Simulation summary

Crystal & Symmetry & Functional & Heat of formation [eV/atom] & observed \\
\hline
MnY2AsO8 & I-4m2 & r²SCAN & -2.64 & - \\
hexagonal CuAu$_3$ & P6$_3$/mmc & SevenNet-l3i5 (machine-learned potential) & -0.01 & CuAu3 (phase not stated): formation enthalpy -16.1 kJ/mol (298 K) \\